Calculations on Ba on La's site in hexagonal La2O3 (P-3m1) with DD-RSH-CAM yield a nearest-neighbour Ba–O distance, charge state +2 of 2.46 Å, an off-centre displacement of the Ba atom at charge +2 of 0.19 Å, a nearest-neighbour Ba–O distance, charge state +1 of 2.51 Å, an off-centre displacement of the Ba atom at charge +1 of 0.21 Å, a nearest-neighbour Ba–O distance, charge state -1 of 2.54 Å and an off-centre displacement of the Ba atom at charge -1 of 0.09 Å.